[transition-state theory on rev-vdW-DF2//r2SCAN+rVV10] a-HfO2 slab with 6.7 surface OH per nm², reaction C4H10O3P* + H2O → BuPO3H2 + OH* at a full inhibitor layer of butylphosphonic acid (bound by BuPO3H2 + OH* → PC4H10O3* + H2O; 3.3 per nm²), lateral cell area 1.19 nm², under 10 Pa of gas (remark: r2SCAN+rVV10 missed its lab check on layers' densities and losses; one patch of a glass that a learned potential made): E_a for desorption of the gaseous product (Arrhenius, 250 °C) = 1.92 eV, common logarithm of k_des in s⁻¹ for the volatile product at 250 °C = 2.9
[transition-state theory on r2SCAN+rVV10] a-SiO2 slab with 4.1 surface OH per nm², reaction O-H* + TiBr4 → O-TiBr3* + HBr, lateral cell area 1.45 nm², under 10 Pa of gas (remark: not checked against measurements; one patch of a glass that a learned potential made; the slab has a lower form): E_a for desorption of the gaseous product (Arrhenius, 250 °C) = 0.27 eV, log10 of the product desorption prefactor in s⁻¹ (250 °C) = 15.1, common logarithm of k_des in s⁻¹ for the volatile product at 250 °C = 12.6
[transition-state theory on r2SCAN+rVV10] a-Ta2O5 slab with 4.7 surface OH per nm², reaction O-H* + Hf(MeCp)2Me2 → O-Hf(MeCp)2Me* + CH4 (Hf(MeCp)2Me2 = dimethylbis(methylcyclopentadienyl)hafnium), lateral cell area 1.27 nm², under 10 Pa of gas (remark: not checked against measurements; one patch of a glass that a learned potential made; the slab has a lower form): E_a for desorption of the gaseous product (Arrhenius, 250 °C) = 0.15 eV, log10 of the product desorption prefactor in s⁻¹ (250 °C) = 13.2, common logarithm of k_des in s⁻¹ for the volatile product at 250 °C = 11.8
[transition-state theory on r2SCAN+rVV10] amorphous Si3N4 with 4.3 NH2 and 4.3 NH per nm², reaction N-H* + HfCl4 → N-HfCl3* + HCl, 1.16 nm² cell, gas at 10 Pa (remark: not checked against measurements; its edge-sharing tetrahedra may be unusually reactive; one patch of a glass that a learned potential made; the slab has a lower form): E_a for desorption of the gaseous product (Arrhenius, 250 °C) = 0.42 eV, log10 of the product desorption prefactor in s⁻¹ (250 °C) = 15.8, common logarithm of k_des in s⁻¹ for the volatile product at 250 °C = 11.7
[transition-state theory on r2SCAN+rVV10] fluorine-functionalized amorphous Al2O3 at a coverage of 7.2 F/nm², reaction F* + SiMe3(NMe2) → NMe2* + SiMe3F (SiMe3(NMe2) = (dimethylamino)trimethylsilane), lateral cell area 1.11 nm², under 10 Pa of gas (remark: not checked against measurements; one patch of a glass that a learned potential made; other bonds change too; the slab has a lower form): E_a for desorption of the gaseous product (Arrhenius, 250 °C) = 0.89 eV, log10 of the product desorption prefactor in s⁻¹ (250 °C) = 16.6, common logarithm of k_des in s⁻¹ for the volatile product at 250 °C = 8.0